Calculations on monoclinic YPtZn₃ (P2₁/m, no. 11) with DFT-r2SCAN yield a zz component of the Pt electric-field-gradient tensor in its principal axis system of -8.77 ×10²¹ V/m² and an EFG asymmetry parameter η at the Pt site of 0.08.

With DFT-r2SCAN, we obtain for VSb₂ deposited on β-Ga₂O₃ (100) an interface energy E_int of 0.95 J/m2.

With r2SCAN+rVV10, we obtain for Na2BiCl6 (C2/m) an energy above the ground-state hull of 60 meV/atom, a cohesive energy (E_coh) of 2.87 eV atom⁻¹, a mass density of 3.24 g/cm³ and a heat of formation with spin-orbit effects included of -1.418 eV atom⁻¹.

With r2SCAN with HSE06's shift, we obtain for amorphous Sb25As14Se61 a calculated band gap energy by the Tauc method of 1.528 eV and a n(1550 nm) of 3.015.

With r2SCAN with HSE06 band edges, we obtain for In on Mg's site in AgMgInF6 (P42nm) (in the growth that favours it most) a formation energy (charge +1, Fermi level at VBM) of -0.93 eV.

With DFT-r2SCAN, we obtain for hexagonal Sc₂(HPO₃)₃ (P6₃/m, no. 176) (300 K) a lattice thermal conductivity of 2.4 W/m·K, an isotopically pure κ_ph of 2.4 W/m·K, a phonon thermal conductivity for a grain size of 100 nm of 1.9 W/m·K, a thermal diffusivity of the lattice of 1.4 mm²/s and a heat-capacity-weighted phonon–phonon linewidth in per cent of frequency of 2.7.

With r2SCAN+rVV10 with HSE06 band edges, we obtain for cubic PbSe (110) on α-CaF₂ (110) (remark: this method missed its lab check) an electron barrier from the substrate into the film of -4.19 eV.

With r2SCAN+SOC, we obtain for cubic Mg₇Ti (Fm3̄m, no. 225) a Ti orbital magnetic moment (spin quantization axis along c) of -0.023 Bohr magnetons and an orbital moment μ_L of Ti for spins parallel to the a axis of -0.023 Bohr magnetons.